DFT results

dissociative electron ionisation of an isolated PdOBr molecule into PdBr⁺, atomic oxygen and 2 outgoing electrons; CCSD(T)//ωB97X-D3(BJ) (remark: not checked against measurements); thermodynamic threshold energy at 0 K: 11.81 eV
OH-terminated amorphous SiO2 (4.1 OH nm⁻²), reaction O-[C3H9Si]* + AlEt3 → O-AlEt2* + [C3H9Si]Et (AlEt3 = triethylaluminium) at a full inhibitor layer of (dimethylamino)trimethylsilane (bound by SiMe3(NMe2) + H* → SiC3H9* + C2H7N; 2.8 per nm²), less one molecule per cell,, 1.45 nm² cell, gas at 10 Pa; transition-state theory on HSE06-D3(BJ)//r2SCAN+rVV10 (remark: not checked against measurements; one patch of a glass that a learned potential made; the slab has a lower form; with estimated vibrations); log10 of the rate constant from the adsorbed state in s⁻¹ at 250 °C: -10.4
(0001) surface of fluorinated α-Al2O3, 10.2 F atoms/nm², ligand transfer F* + SiCl4 → Cl* + SiFCl3, which hands Cl to a top Al atom (originally bonded to 2 O and 2 F), 1.37 nm² cell; transition-state theory on ωB97M-V//r2SCAN+rVV10 (remark: r2SCAN+rVV10 missed its lab check on barriers; the starting site has a lower form); lg(r/s⁻¹) per free surface site at 150 °C, starting from the gas at a pressure of 1 Torr: -1.2; lg(r/s⁻¹) per free surface site at 250 °C, starting from the gas at a pressure of 1 Torr: -0.8; lg(r/s⁻¹) per free surface site at 350 °C, starting from the gas at a pressure of 1 Torr: -0.5; log10 of the rate coefficient in s⁻¹ for crossing the activation barrier from the adsorbed state, 150 °C: 5.9; log10 of the rate coefficient in s⁻¹ for crossing the activation barrier from the adsorbed state, 250 °C: 7.0; log10 of the rate coefficient in s⁻¹ for crossing the activation barrier from the adsorbed state, 350 °C: 7.8
Σ27 (552)[1-10] symmetric tilt grain boundary in bcc Nb; PBEsol (remark: not checked against measurements); work of separation (W_sep): 3.82 J m-2
bare C54-TiSi2(001), C atom (in C3H9Pt; bonded to 3 H and Pt) of reacted Pt(MeCp)Me3 (split into C3H9Pt (on Si and Ti) and C6H7 (on Ti)), coverage 0.64 per nm²; r2SCAN on r2SCAN+rVV10 geometries (remark: the thin slab distorts; the surface is metastable, as it has a lower form; other products may be lower); ground-state q_Bader(C): -0.20 e; atoms-in-molecules (AIM) charge on C with the core vacancy present and its charge counted: -1.07 e; increase in the adsorbate's Bader electron population with the core hole (an overestimate of the charge transfer): 0.75
CaF2 in Fm-3m, vacancy of F next to interstitial H, charge 0, atom: Ca with 1 H at 2.35 Å and 7 F at 2.35 to 2.36 Å, 2.4 Å from the defect; PBEsol ΔSCF on r2SCAN geometries (remark: such values missed their lab check, which had only other elements; the H fills the vacancy); Ca 2p XPS chemical shift relative to the defect-free host: -0.27 eV
fluorine incorporated in place of oxygen in a low-density amorphous InGaZnO4 network (mass density 5.53 g/cm³), charge +1, as a fluoride ion, with F bonded to Ga at 1.93 Å, In at 2.22 Å, In at 2.46 Å; r2SCAN (remark: a learned potential made the glass); highest harmonic vibrational frequency of the defect atoms (host fixed): 412 1/cm; Bader charge of that F: -0.81 e
amorphous Ga2O3, Ga atom (bonded to 4 O; 3.99 Å from the defect) at interstitial H (charge +1; as a hydroxyl; nearest metals Ga at 2.3 Å, Ga at 2.3 Å, Ga at 2.8 Å, Ga at 2.8 Å and Ga at 3.2 Å); HSE06 on r2SCAN geometries (remark: such values missed their lab check; a learned potential made the glass); C_Q (e²qQ/h) of ⁷¹Ga: 15.9 MHz
gaseous ZrF2(NMe2)⁺, singlet, cation of: (dimethylamido)difluorozirconium; ωB97X-D3(BJ); zirconium–fluorine distance (centre to ligand): 1.876 Å; distance between the zirconium and nitrogen atoms: 1.932 Å; θ_F-Zr-F: 123 degrees; fluorine–zirconium–nitrogen angle: 111 degrees
Si (Fd-3m) with Sb on 0.781% of the Si sites (3.9×10²⁰ cm⁻³), periodic array of neutral dopants, at the undoped r2SCAN lattice, no spin-orbit coupling; HSE06 on r2SCAN geometries (remark: not checked against measurements); shift of the valence band maximum on doping, referenced to the host atomic cores: -0.020 eV; Bloch spectral weight of the VB edge: 100 %; Sb character at the top of the valence band: 1.4 %; ΔE_C on doping (host-core aligned): -0.044 eV; unfolded spectral weight of the conduction band minimum: 99 %; Sb character of the CBM: 2.9 %
B2 nickel monoaluminide, Ag_Al; RPBE (remark: not checked against measurements); V_rel: 4.9 Å3; slope of the defect formation energy versus biaxial strain in the (001) plane (tensile positive): -32 meV/%; slope of defect formation energy vs. axial tensile strain, uniaxial stress in the [100] direction: -10 meV/%
the second transition state in the aqueous cleavage of the Ge-H bond of Ge(SiH3)2F-H (a cluster model of SiGe) by water, 3 further explicit waters, in pure water, associative path; at this point: Ge-H breaks and 4 H transfers; ωB97M-V/SMD//B3LYP-D4; Ge-H Wiberg bond order (bond to the leaving group): 0.43; central Ge atomic charge (IAO): 0.74 e; partial charge on the leaving hydrogen from intrinsic atomic orbital analysis: -0.28 e
CF3 adsorbed on the Cu(111) surface; r2SCAN+rVV10//rev-vdW-DF2 (remark: the same calculation in rev-vdW-DF2 missed its lab check); formation energy relative to HF(g), CH4(g) and H2(g): 2.73 eV
rutile tin(IV) oxide, Va_O, in its lowest form at each charge; HSE06 (remark: the supercell may bias an open shell's anisotropy; not checked against measurements); minimum principal component of the elastic dipole tensor, charge state +1, Fermi level at the valence band maximum (positive for expansion): -1.0 eV; elastic dipole tensor, middle principal component, q = +1, E_F at VBM, positive if the defect expands the lattice: 3.7 eV; maximum eigenvalue of the elastic dipole tensor P_ij for q = +1 and E_F = E_VBM (positive = expansive): 5.0 eV
Σ21 (4-21)[11-2] symmetric tilt grain boundary in bcc Ta; LAK + Landauer transport (remark: the same calculation in r2SCAN missed its lab check); areal resistance: 0.775 fΩ m²; average reflection probability R: 56.2 %; Landauer–Büttiker conductance per unit area: 0.7243 ×10¹⁵ S/m²
single Mn atom on freestanding single-vacancy (SV) graphene, one C atom removed, where it lands; r2SCAN+rVV10 (remark: this method missed its lab check); vertical distance from the sheet midplane: 1.17 Å
sinoite (disilicon dinitride oxide), H_i-H_i, charge 0, Cs symmetry; HSE06 at r2SCAN's lattice; bond length r(H–H) in the defect center: 0.737 Å
hydroxylated m-ZrO2(-111) slab carrying 4.5 bridging OH per nm², reaction C4H9O2* + H* → C4H10O2 at a full inhibitor layer of butanal (bound by butanal + H* → C4H9O*; 3.0 per nm²), 1.33 nm² cell; transition-state theory on HSE06-D3(BJ)//r2SCAN+rVV10 (remark: r2SCAN+rVV10 missed its lab check on layers' densities and losses; the reference surface relaxed to a lower form); Arrhenius E_a,fwd at 250 °C: 0.96 eV; lg(k_forward/s⁻¹) at 250 °C: 3.1; log10 of the reverse rate constant in s⁻¹ at 250 °C: 10.5; Arrhenius activation energy for desorption of the gaseous product at 250 °C: 1.69 eV; log10 k_des (k_des in s⁻¹) for the gaseous product at 250 °C: 2.4
single H substituting for one O in amorphous In–Zn oxide of composition In:Zn = 1:2, mean over 6 sites with 2 In + 2 Zn around the site; HSE06 (remark: a learned potential made the glass; not checked against measurements); ΔE_r per H, empty vacancy (charge 0) + H2(g) → filled vacancy (charge +1), Fermi level at the conduction-band minimum, negative = exothermic: -0.57 eV
amorphous Si40O70 (SiOₓ, x = 1.75), reaction Si-O + NH3 → Si-NH2 + H-O of one molecule with one Si-O bond, mean over 3 typical bonds; rev-vdW-DF2 on r2SCAN+rVV10 geometries (remark: barely checked against measurements; the glass is a bond-switching model; probably about 0.2 eV too low, to judge by coupled cluster on molecules; at some sites the attacked bond doesn't fully break; at some sites it includes the molecule's move from another atom, where it may react more easily); activation barrier ΔE‡ referenced to the molecule's most stable precursor state at the bond: 2.16 eV
one Ta atom on free-standing monolayer 1H-TaS2 with one Ta vacancy, where it lands; rev-vdW-DF2; QTAIM charge of Ta: 1.77 e; m_Hirshfeld(Ta): 0.00 Bohr magnetons; net magnetic moment (spin): 0 Bohr magnetons; shortest Ta-S distance: 2.47 Å; shortest Ta-Ta distance: 3.34 Å
Si DB with two Si and one O nearest neighbours near the interface of Si(001)/SiO2/HfO2:Al, 0.6 Å into the Si from interface 1, the upper (001) face of Si against SiO2, Fermi level at the VBM of Si, against H2 molecules; HISS (remark: one site in one model; not checked against measurements); formation energy relative to the H-passivated site (q = +1): 1.03 eV; formation energy relative to the H-passivated site (q = 0): 1.45 eV; formation energy relative to the H-passivated site (q = -1): 3.01 eV
oxygen vacancy (V_O) close to the interface between amorphous Al2O3 and amorphous InGaZn4O7, 3.9 Å into the amorphous Al2O3 from interface 2, at a site bonded to 4 Al; r2SCAN (remark: one site in one model; one charge is only metastable; a nearby site is lower; a lower state of another sort isn't counted; a lower structure may be missing; the same calculation in HSE06 missed its lab check); ε(+2/+1) − E_VBM, a-InGaZn4O7: 3.22 eV
vapor-phase oxidative addition (OA) step PtCl2(CO)2 + H2O → PtH(OH)Cl2(CO)2; ωB97M-V//ωB97X-D3(BJ) (remark: this method missed its lab check on activation energies); activation enthalpy ΔH‡ at 298 K for the singlet pathway from isolated reactants: 268.2 kJ mol⁻¹